Task: estimate the HSE06 result for a (11-20)-oriented surface of Sr2TeBr2 (P-3m1) (slab thickness = 4.7 Å).
Answer: surface energy 0.32 J/m2

Q: What does OFR2 give for a (001)-oriented surface of ScBa2O4 (I4/mmm) (slab thickness = 6.6 Å) (remark: doubtful: it includes the strain energy of another functional's geometry)?
A: The surface energy is 0.58 J/m2.

Task: estimate the HSE06 result for the (100) surface of Nb2WSi2 (P4/mbm) (9.8 Å film) (remark: doubtful: it includes the strain energy of another functional's geometry).
Answer: surface energy 2.62 J/m2

Q: What does rev-vdW-DF2 give for the (10-10) surface of Sc2Zn3Al (P63/mmc) (4.5 Å film) (remark: doubtful: it includes the strain energy of another functional's geometry)?
A: The surface energy is 1.46 J/m2.

Q: What does r2SCAN give for a (100)-oriented surface of NiCrSrP2 (I-4m2) (slab thickness = 11.4 Å) (remark: doubtful)?
A: The surface energy is 0.96 J/m2.

Q: What does PET-MAD-S 1.6 (machine-learned potential) give for a (11-20)-oriented surface of In2IrBa (R3m) (slab thickness = 4.7 Å)?
A: The surface energy is 0.64 J/m2.

Q: What does PBEsol give for a (110)-oriented surface of AlZn2La3 (P4/mmm) (slab thickness = 5.2 Å)?
A: The surface energy is 0.92 J/m2.

Q: What does r2SCAN+SOC give for a (100)-oriented surface of AuPtRhTi (I-4m2) (slab thickness = 11.9 Å) (remark: doubtful: it includes the strain energy of another functional's geometry)?
A: The surface energy is 2.20 J/m2.